Calculations on a C atom (in C12H11Mo; bonded to 2 C, and to 3 Mo of the surface) of reacted Mo(C6H6)2 (split into C12H11Mo (on Mo) and H (on Mo)) on clean Mo(110) (θ = 0.89 nm⁻²) with r2SCAN on r2SCAN+rVV10 geometries (remark: other products may be lower) yield a ground-state partial charge on C from Bader analysis of -0.47 e, a C Bader charge (core-hole state, incl. hole charge) of -1.23 e and a gain in QTAIM electron population of the adsorbate due to the core hole (exaggerates the charge transfer) of 0.99. With r2SCAN on r2SCAN+rVV10 geometries, we obtain for a surface C atom (bonded to 3 H; 1.0 Å below the adsorbate-free surface's top heavy atom) beside reacted atomic F (bonded to the surface, from which CH3 came loose) on CH3-terminated amorphous SiO2 (4.1 Si-CH3 nm⁻²) (θ = 0.69 nm⁻²) (remark: one small patch, and a learned potential made the glass; other products may be lower; less sure, as electrons probably drifted into a level that the hole pulls down) a C Bader charge (core-hole state, incl. hole charge) of -0.77 e and a site-resolved C spin moment after core-hole creation of 0.67 Bohr magnetons. Calculations on a C atom (bonded to H and 2 C, and to Ru of the surface) of intact adsorbed hexafluoroacetylacetone (enol) on clean Ru(0001) (θ = 0.99 nm⁻²) with r2SCAN on r2SCAN+rVV10 geometries yield a ground-state partial charge on C from Bader analysis of -0.15 e, a C Bader charge (core-hole state, incl. hole charge) of -1.16 e and a gain in QTAIM electron population of the adsorbate due to the core hole (exaggerates the charge transfer) of 0.85. With r2SCAN on r2SCAN+rVV10 geometries, we obtain for a C atom (in C3H5O2; bonded to 3 H and C) of reacted EtCOOH (split into C3H5O2 (on Hf) and H (on O)) on hydroxylated m-HfO2(-111) slab with 2.3 singly coordinated and 2.3 bridge-bonded OH groups per nm² of surface (θ = 0.76 nm⁻²) (remark: other products may be lower) a ground-state partial charge on C from Bader analysis of 0.06 e, a C Bader charge (core-hole state, incl. hole charge) of -1.11 e and a gain in QTAIM electron population of the adsorbate due to the core hole (exaggerates the charge transfer) of 0.10.